the reaction CH3CH2CH3* → CH3CHCH3* + H* on Ni/Si-terminated NiSi(010) (axes b < a < c) by RPBE//rev-vdW-DF2 → energy of the transition state relative to the gas-phase reactant 1.74 eV
ZnMgO2 (Pmc21), Fe-on-Mg substitution (Fe_{Mg}), ordered compound, μi set to the pure elements by rev-vdW-DF2 with HSE06 band edges (remark: not checked against measurements) → formation energy with Fermi level in mid gap 2.60 eV, most stable charge with Fermi level in mid gap 1 e
cubic In2O3, Si-on-O substitution (Si_{O}), q = +4, Si relaxed off-site to a vacancy–interstitial-like geometry, no electron–phonon scattering, defect density 1e20 cm⁻³ by HSE06 (partly with r²SCAN force constants) + T-matrix and Boltzmann transport (remark: the same calculation in r2SCAN missed its lab check on dopants that give free carriers; the defect's scattering is probably a little low) → lattice thermal conductivity at 200 K 8.58 W/(m K), lattice thermal conductivity at 400 K 5.36 W/(m K), lattice thermal conductivity at 600 K 4.18 W/(m K)
a shorted capacitor of polar (Pca21) Hf0.5Zr0.5O2 (001) between Ti-ended TiN(111) electrodes, 8 cation planes thick, ordered alloy, rock-salt TiN strained to fit the film, abrupt single-domain model, polarization counted from cubic fluorite, polarized from bottom to top, with one added H atom between cation planes 5 and 6 from the bottom, one per 79 Å², neutral cell by LDA on r²SCAN+rVV10 geometries (remark: not checked against measurements; the film became distorted at an interface) → formation energy of the added H (relative to H2 at 0 K, uncorrected) -0.13 eV
Si(110), with one H on each top Si atom, etch step Cl2(g) → Cl (held as an anion, near the surface but with no covalent bond to it) + Cl (on the site's neighbour Si), with the surface's Si-Si parted, and Si-H formed (the first reaction of Cl2 near the Si-Si chain bond of (*Si)(*SiH)2SiH), 1.25 nm² cell by RPBE//r²SCAN+rVV10 (remark: not checked against measurements; the path was followed in a higher electronic state) → reaction energy (from the separated reactants to the product) 0.40 eV
gas-phase reaction ScHCl2 + H2 → ScH2Cl + HCl by collision-limit rate theory on r²SCAN-D4//ωB97X-D3(BJ) (remark: the same calculation in ωB97M-V missed its lab check on rates; no saddle was found, and the real rate may be far lower) → log10 of an upper bound on the rate constant in cm³ molecule⁻¹ s⁻¹ (100 °C, high-pressure limit) -40.0, log10 of an upper bound on the rate constant in cm³ molecule⁻¹ s⁻¹ (200 °C, high-pressure limit) -33.2, log10 of an upper bound on the rate constant in cm³ molecule⁻¹ s⁻¹ (300 °C, high-pressure limit) -28.8, log10 of an upper bound on the rate constant in cm³ molecule⁻¹ s⁻¹ (400 °C, high-pressure limit) -25.7
α-cristobalite SiO2(101) with 4.9 single silanols per nm², reaction O-SiHMe2* + O3 → O-SiMe2(OOOH)* (oxidant's insertion; following O-H* + SiH2Me2 → O-SiHMe2* + H2; the grafted Si is bonded to one O of the surface), 1.63 nm² cell by transition-state theory on RPBE//r²SCAN+rVV10 (remark: not checked against measurements; one determinant describes ozone poorly) → log10 of the rate of crossing the barrier in s⁻¹ (from the gas at 1 Torr, per free site, 100 °C) 0.8, log10 of the rate of crossing the barrier in s⁻¹ (from the gas at 1 Torr, per free site, 200 °C) 1.1, log10 of the rate of crossing the barrier in s⁻¹ (from the gas at 1 Torr, per free site, 300 °C) 1.3, log10 of the rate of crossing the barrier in s⁻¹ (from the gas at 1 Torr, per free site, 400 °C) 1.5
Al at the Rh(111)/TiN(001) coincidence interface, Γ = 1/1.00 atoms/nm², 16:11 interface supercell, twisted by 4.3°, TiN lattice strained 2.4% and -0.8% by PBEsol (remark: the same calculation in r2SCAN missed its lab check; an idealized interface, with no sites tried inside the TiN) → Rice-Wang change in the work of separation per solute atom (negative if embrittling) (solute on the TiN fracture surface) 3.14 eV
Co (P63/mmc), freestanding NW (wire axis ∥ [10-10], D = 1.19 nm), 46 atoms per unit cell, T = 300 K, transport along the wire axis by r²SCAN on rescaled PBEsol geometries (remark: not checked against measurements; a lower magnetic state may have been missed) → ballistic conductance 11.6 G₀, ballistic conductance per cross-sectional area 0.786 ×10¹⁵ S/m², ratio to the bulk's ballistic conductance per area 0.764, ratio to the bulk's conductivity (at the same constant relaxation time) 0.719, share of the ballistic conductance in the majority spin channel 53 %
planar-constrained hexagonal h-AlN with 16.7% of the cations replaced by Zn and 16.7% by Zr, wz (0001) in-plane lattice, ε∥ = 0%, 1 SQS, Al32Zn8Zr8N48 by r²SCAN+rVV10 (remark: the same calculation in HSE06 missed its lab check) → calculated band gap (counting any defect levels) 1.08 eV
theta-Al2O3, Si-on-Al substitution complexed with an interstitial H atom (Si_{Al}–H_{i}), charge +1, spin 1/2, on the Al site with 4 O at a mean 1.77 Å, about C1 symmetry, nucleus: Al with 6 O at 1.86 to 1.99 Å, 4.0 Å from the atom with the most spin by r²SCAN on HSE06 geometries (remark: this charge is never the stable one) → quadrupole coupling eQVzz/h of ²⁷Al 3.42 MHz, net spin on the atom (in its Voronoi cell) 0.007 electrons
amorphous Ga-Zn-O with Ga:Zn = 1:5, Zn atom (with a share of the trapped electrons; neighbours O at 1.92 and 2.07 Å; nearest metal Zn at 2.42 Å; 2.49 Å from the defect) at interstitial H (charge -1; as a hydroxyl; nearest metals Zn at 2.5 Å, Zn at 2.5 Å, Zn at 2.6 Å, Zn at 2.6 Å and Zn at 2.9 Å) by HSE06 on r²SCAN geometries (remark: such values missed their lab check; a learned potential made the glass; it may ionize in a larger cell; metals trap two of the electrons, and in HSE06 such forms are almost never as stable as charge +1; includes a lasting rearrangement of the glass) → quadrupole coupling C_Q of ⁶⁷Zn 38.0 MHz, field-gradient asymmetry η 0.64